[r2SCAN] MgCaSrTeO₆ in Cm: static relative permittivity = 21.9